At the r2SCAN+rVV10 level, In substituting for Sn (InSn) in Pb4SnS4Se (space group C2, No. 5) (1-in-5 replacement) (remark: doubtful: the cells may differ in a second way, such as a distortion that only some of them made, so their differences needn't come from the stated change) shows a calculated widest gap near the Fermi level of 0.504 eV.